Calculated properties

gallium nitride, defect pair of Ga-site Mn and a N vacancy defect, charge 0, spin 5/2, about Cs symmetry, nucleus: Mn with 3 N at 2.06 Å, part of the defect and with the most spin | DD-PBE0 on HSE06 geometries (remark: transition-metal guests' couplings missed their lab check; the orbital term is left out, and may be large) | A<sub>iso</sub>(⁵⁵Mn) -79.2 MHz | dipolar part T of the ⁵⁵Mn hyperfine interaction (A∥ = a<sub>iso</sub> + 2T) -4.71 MHz
alpha-quartz GeO2 [P3121], interstitial Pt, in the lowest form on its migration path | r²SCAN (remark: a rival form or path lies close; not checked against measurements) | lowest eigenvalue of the elastic dipole tensor in charge state 0 (positive for lattice expansion) 3.0 eV | middle principal value of the elastic dipole tensor P<sub>ij</sub> at q = 0 (positive = expands the crystal) 4.1 eV | largest principal value of the elastic dipole tensor in charge state 0 (positive for lattice expansion) 8.4 eV
atomic C on the (110) facet of CoAl terminated by both Al and Co, precovered with 6.6 Al(CH<sub>3</sub>) per square nanometre, periodic surface cell of 0.91 square nanometres | rev-vdW-DF2 | shortest C-Co distance (adsorbate C, surface Co) 1.74 Å | shortest C-Al distance (adsorbate C, surface Al) 2.06 Å
single C adatom on 1L h-BN | r2SCAN+rVV10 (remark: not checked against measurements; one such structure, met by chance) | E<sub>ads</sub> (free-atom reference) after it has entered or rearranged the surface -1.483 eV
one additional La atom in normal-density a-SiO<sub>2</sub> (bond-switching model), charge q = +3, E<sub>F</sub> − E<sub>VBM</sub> = E<sub>g</sub>/2, mean of the per-cell minimum-energy sites | DD-PBE0 on r2SCAN geometries (remark: not checked against measurements; the glass is a bond-switching model) | E<sub>sol</sub> vs. isolated La atom -5.44 eV
reaction Rh(C2H4)2(acac)* → Rh(C2H4)(acac)* + C2H4* on Rh(111) precovered with 5.7 NH per nm², 1.57 nm² cell, acac: acetylacetonate | harmonic transition-state theory on r2SCAN+rVV10//rev-vdW-DF2 (remark: the same calculation in rev-vdW-DF2 missed its lab check on clean surfaces' barriers; the barrier may be far too high, as the path may not begin at the reactant's lowest pose; any barrier to entering the layer is left out; DFT didn't follow the whole path; the slab's lower magnetic state isn't used; may be too fast, as any rise to the separated fragments isn't counted) | log₁₀ of the reaction probability per gas-surface collision at 300 °C, without blocking by the layer -1.2
bare monoclinic HfO2(-111), etch step *OH + *OH → *O + H2O(g) (H2O forming from OH and a neighbouring OH; once the site has reacted with 2 HF), 1.31 nm² cell | RPBE//r2SCAN+rVV10 (remark: not checked against measurements; a better way to the gas may need less; other bonds change too; the reference surface relaxed to a lower form) | desorption energy of the volatile product 1.08 eV
hydroxylated α-Al2O3(0001), with 15.3 bridging OH per nm², those unreacted O-H bonds that were held in place (16 per cell) around the step O-H* + SiMe3Cl → O-SiMe3* + HCl, 1.4 nm² cell | finite-field PBEsol (remark: not checked against measurements; each bond is taken as a local mode) | total stretching-mode intensity I<sub>IR</sub> before the reaction step (surface-normal field) 85 km/mol
(101) surface of α-cristobalite SiO<sub>2</sub> with 4.9 Q³ silanols/nm², band of the antisymmetric Si-O stretch of O bonded to two Si (one mode per cell) at the reacting site before the step O-SiMe3* + ZrCl4 → O-ZrCl3* + SiMe3Cl (earlier: SiMe3(NMe2) binds at O-H and loses NMe2 as HNMe2), slab model with a cell area of 1.6 nm² | GGA-PBEsol (remark: not checked against measurements; rough, from few k-points) | in-plane IR intensity per cell (x + y) 12 km/mol
HfO2 on Si(001), Hf atom (bonded to 5 O at 1.96 to 2.15 Å; 3.7 Å from the defect's centre; 2.3 Å into the amorphous HfO2 from the interface) at a Si vacancy (charge 0; 0.4 Å into the Si from the interface) in a stack | r2SCAN ΔSCF on HSE06 geometries (remark: atoms' shifts narrowly missed their lab check; one small model of the interface; the frozen core made Hf's shifts 21% too large in test molecules) | Hf 4f core-level shift relative to the same atom in the defect-free structure 0.29 eV
S substituting for Mo at the coincidence interface of tetragonal MoSi2(110) with N-terminated WC-type TaN(0001), one solute atom per 0.71 nm², matched at 4:9 surface cells, rotated by 0.1°, TaN strained by 2.8% and 2.5% | r²SCAN (remark: not checked against measurements; an idealized interface, with no sites tried inside the TaN; the fracture surfaces are metastable; the host has moments that may be an artifact) | free surface segregation energy, bulk MoSi<sub>2</sub> substitutional site → MoSi<sub>2</sub> fracture surface (negative when surface-bound) -7.88 eV
amorphous gallium zinc oxide with an atomic Ga:Zn ratio of 1:2, Ga atom (neighbours O at 1.80, 1.86 and 1.89 Å; H at 1.61 Å; nearest metal Zn at 2.52 Å; 1.61 Å from the defect) at an O vacancy holding one H (charge +1; as H on metal; the missing O was bonded to 2 Ga and 1 Zn; nearest metals Ga at 2.1 Å, Zn at 2.3 Å, Ga at 2.4 Å, Ga at 3.0 Å and Zn at 3.2 Å) | LAK ΔSCF on r2SCAN geometries (remark: not checked against measurements; a learned potential made the glass; includes a lasting rearrangement of the glass; without the cell's charged background, about 0.2 eV higher per unit of positive charge) | XPS chemical shift ΔE<sub>b</sub> of the Ga 2p level relative to its mean in the defect-free film 0.11 eV
HfO<sub>2</sub>/SiO<sub>2</sub> on strained Si<sub>0.5</sub>Ge<sub>0.5</sub>(001) with the in-plane lattice constant of Si, O atom (bonded to 2 Si at 1.61 to 1.70 Å with an angle of 161°; 1.7 Å from the defect's centre; at the Si0.5Ge0.5/SiO2 interface at the channel's lower face) at a Si dangling bond (backed by one Ge, one O and one Si) (charge -1; at the Si0.5Ge0.5/SiO2 interface at the channel's lower face) in a stack | HSE06 ΔSCF (remark: atoms' shifts narrowly missed their lab check; one small model of the interface; the alloy is an ordered stand-in) | O 1s core-level shift relative to the same atom in the defect-free structure -1.03 eV
amorphous gallium zinc oxide with an atomic Ga:Zn ratio of 2:1, O atom (bonded to 2 Ga and 1 Zn; 3.02 Å from the defect) at an O vacancy (charge +2; the missing O was bonded to 2 Ga and 2 Zn; nearest metals Ga at 2.2 Å, Zn at 2.4 Å, Ga at 2.4 Å, Zn at 2.7 Å and Zn at 2.8 Å) | r²SCAN (remark: such values missed their lab check; a learned potential made the glass) | C_Q (e²qQ/h) of ¹⁷O 5.31 MHz | EFG tensor asymmetry 0.32
surface reaction CH<sub>2</sub>C(CH)NH* → CH<sub>2</sub>C(CH)N* + H* over θ-CuAl<sub>2</sub>(101) (Al/Cu termination) | rev-vdW-DF2 | nitrogen-hydrogen distance in the activated complex (bond being broken) 1.49 Å | magnitude of the imaginary vibrational wavenumber at the saddle point, slab kept rigid 1263 cm-1 | net atomic Bader charges summed over the adsorbate in the transition state -2.88 e | zero-point vibrational energy correction to the forward reaction barrier -0.21 eV
aluminum nitride, defect pair of Al-site Sc and a H interstitial, total magnetic moment 0 μB for q = +1 and 1 μB for q = 0, metastable configuration at q = +1 | DD-r2SCAN (remark: one charge is never the lowest (negative U); one vibration describes it poorly; such values missed their lab check) | electron–phonon coupling strength (Huang–Rhys factor) in charge state +1, from the geometry of charge state 0 18 | ħω_eff, charge state q = +1, along the +1/0 configuration coordinate 219 meV | electron–phonon coupling strength (Huang–Rhys factor) in charge state 0, from the geometry of charge state +1 29 | ħω_eff, charge state q = 0, along the +1/0 configuration coordinate 50 meV | free-to-bound emission linewidth at 0 K (electron capture in charge state +1) 0.47 eV
SiMe3Cl adsorbed on fluorinated monoclinic ZrO2(001), with 7.5 bridging F per nm², associative (non-dissociative) adsorption at 0.93 nm⁻² | r2SCAN+rVV10 (remark: at best metastable, as a reacted form is lower in r2SCAN+rVV10) | net atoms-in-molecules (Bader) charge on the adsorbate 0.07 e | ΔE<sub>vac</sub> on adsorption -1.00 eV
cubic yttria [Ia-3], defect pair of Y-site Si and an O vacancy defect, charge +3, on the Y site with 6 O at 2.25 to 2.33 Å, atom: O with 1 Si at 1.67 Å and 3 Y at 2.37 to 2.94 Å, 1.7 Å from the defect | r²SCAN | ground-state q<sub>Bader</sub>(O) -1.60 e | shift in the QTAIM atomic charge of O from its value in the defect-free crystal -0.13 e
clean β-Si<sub>3</sub>N<sub>4</sub>(0001) slab, O atom (bonded to C; O-C 1.14 Å; one of 3 alike) of intact adsorbed Mo(CO)6, surface concentration Γ = 0.67 nm⁻² | r2SCAN on r2SCAN+rVV10 geometries (remark: the surface is metastable, as it has a lower form; at best metastable, as a reacted form is lower) | Bader atomic charge q(O) in the electronic ground state -1.13 e | atoms-in-molecules (AIM) charge on O with the core vacancy present and its charge counted -0.68 e | ΔN<sub>Bader</sub> of the adsorbate (core-hole state minus ground state, overestimates charge transfer) 0.36 | initial-state O 1s CLS range over like atoms (max − min) 0.53 eV
2H-WSe2 (P63/mmc) with Re on 3.12% of the W sites (5.0×10²⁰ cm⁻³), bulk layered crystal, periodic array of neutral dopants, at the undoped r2SCAN+rVV10 lattice, site symmetry mm2, no spin-orbit coupling | r2SCAN on r2SCAN+rVV10 geometries (remark: not checked against measurements; another form is close in energy, and other methods may prefer it; the conduction band edge is ill-defined) | energy shift upon doping of the lowest majority-spin level of the split conduction band minimum -0.382 eV | spectral weight of the lowest sublevel of the split conduction band edge (majority spin) 19 % | 2nd-lowest majority-spin CBM sublevel shift (doped minus undoped) 0.012 eV | majority-spin spectral weight of the second-lowest split conduction-band-edge level 46 % | shift on doping of the third-lowest level of the split conduction band edge (majority spin) 0.110 eV | majority-spin spectral weight of the third-lowest level of the split bottom of the conduction band 33 %
Se-doped wurtzite Zn₀.₆₇Mg₀.₃₃O (8.33% anion substitution), zero stress, single Zn₃₂Mg₁₆O₄₄Se₄ SQS, homogeneous polarization switching via the nonpolar h-BN-like phase | LDA (remark: not checked against measurements) | polarization switching barrier 110.8 meV per formula unit | energy of the switched state referenced to the as-built state, dopants staying on the same sites 8.1 meV per formula unit | P<sub>s</sub> = ΔP/2 along the c axis 80.8 μC/cm2
Al<sub>3</sub>Ni<sub>2</sub> [P-3m1], free-standing [2-1-10] nanowire (d = 0.85 nm), 17 atoms per unit cell, composition Al<sub>10</sub>Ni<sub>7</sub> | r²SCAN (remark: not checked against measurements) | energy per atom relative to the bulk crystal at 0 K (excess atoms referenced to Ni metal) 0.867 eV per atom | nominal-area surface energy γ (0 K, excess atoms at the chemical potential of bulk Ni metal) 2.20 J m⁻²
zinc-blende GaAs [F-43m], Ga on As's site next to interstitial H, charge -1, atom: As with 4 Ga at 2.42 to 2.45 Å, 3.9 Å from the defect | HSE06 ΔSCF on r2SCAN geometries (remark: such values missed their lab check; one k-point can split like atoms by about 0.3 eV) | E<sub>B</sub>(As 3d) − E<sub>B</sub>(As 3d, perfect crystal) -0.38 eV
TaTiN<sub>2</sub> [I4<sub>1</sub>/amd], Ta-site In, alloy with an ordered atomic arrangement | PBEsol on r2SCAN geometries (remark: not checked against measurements) | heat of solution of indium (references: bulk In and bulk Ta) 4.35 eV
reaction [Co(H<sub>2</sub>O)<sub>6</sub>]²⁺ + C<sub>6</sub>H<sub>8</sub>N<sub>3</sub>O<sub>2</sub>⁻ ⇌ [Co(C<sub>6</sub>H<sub>8</sub>N<sub>3</sub>O<sub>2</sub>)(H<sub>2</sub>O)<sub>3</sub>]⁺ + 3 H<sub>2</sub>O in aqueous solution, ligand, in any protonation state: L-histidinate | PBE0-D3(BJ)/SMD//B3LYP-D4 with no outer waters (remark: the same calculation in ωB97M-V/SMD missed its lab check; the method's mean absolute error on like measurements is 10.0 log units) | log K for binding at 25 °C 20.3
breaking of the Ge-Se bond in a cluster model of GeSe, GeH<sub>2</sub>(OH)-SeGeH<sub>3</sub>, on reaction with H<sub>3</sub>PO<sub>4</sub> in the aqueous phase, extra explicit H2O: 3, etchant: 1 mol/L, pathway: direct, no adduct | ωB97M-V/SMD//B3LYP-D4 (remark: this method missed its lab check; no saddle was found, so a constrained structure stands in for it) | activation free energy with respect to the isolated reactants at 25 °C (Ge–O formation with Ge–Se scission) 81.3 kJ/mol
4H-SiC [P63mc], vanadium (V, which isn't a vacancy) on Si's site next to interstitial H, 4H polytype, charge 0, spin 1, on the quasi-cubic site of Si, about Cs symmetry, nucleus: Si with 4 C at 1.85 to 1.93 Å, 2.76 Å from the atom with the most spin | DD-PBE0 on HSE06 geometries (remark: the isotropic part lacks core polarization) | isotropic part of the ²⁹Si hyperfine tensor -20.8 MHz | A<sub>dip</sub>(²⁹Si) (A∥ = A<sub>iso</sub> + 2A_dip) -0.84 MHz
diamond cubic Si [Fd-3m], Ga on Si's site next to In on Si's site, net spin 0 μB at charge 0 and 1 μB at charge -1 | DD-r2SCAN (remark: such values missed their lab check) | free-to-bound emission linewidth at 0 K (electron capture in charge state 0) 0.16 eV | PL FWHM (0 K, hole capture, initial charge -1) 0.12 eV
rutile tin dioxide, Sn-site Hg, net spin moment: 1 μB for charge -1, 0 μB for charge -2 | HSE06 (remark: such barriers missed their lab check, and real ones can be far lower) | E<sub>b</sub>,n (classical, CC diagram, q = -1 before capture) 0.01 eV | Marcus barrier for electron capture in charge state -1 0.00 eV | E<sub>b</sub> (Marcus), hole capture, q = -2 0.57 eV
amorphous indium gallium oxide with an atomic In:Ga ratio of 1:5, O atom (of a hydroxyl; neighbours Ga at 1.91 Å (which has 6 O), Ga at 2.13 Å (4 O), Ga at 2.18 Å (5 O); H at 0.978 Å; 0.98 Å from the defect) at interstitial H (charge -1; as a hydroxyl; nearest metals Ga at 2.2 Å, Ga at 2.3 Å, Ga at 2.3 Å, Ga at 2.6 Å and Ga at 2.7 Å) | r2SCAN ΔSCF (remark: a learned potential made the glass; metals trap two of the electrons, and in HSE06 such forms are almost never as stable as charge +1; includes a lasting rearrangement of the glass; without the cell's charged background, about 0.2 eV higher per unit of positive charge) | XPS chemical shift ΔE<sub>b</sub> of the O 1s level relative to its mean in the defect-free film 0.34 eV
niobium nitride [P-6m2], Cd interstitial | PBEsol on r2SCAN geometries (remark: not checked against measurements; a structure wasn't relaxed in its final electronic state; a lower, disordered structure isn't counted; it pushes an atom of Nb off its site) | heat of solution of Cd from bulk cadmium 13.83 eV
amorphous indium zinc oxide with an atomic In:Zn ratio of 1:1, interstitial H (charge 0; as H on metal; nearest metals Zn at 1.8 Å, Zn at 1.8 Å, Zn at 2.9 Å, Zn at 3.1 Å and In at 3.6 Å) | HSE06 (remark: not checked against measurements; a learned potential made the glass) | energy relative to the mean of the two neighbouring charge states, positive if this form is never stable, counting only the hydride at -1 2.07 eV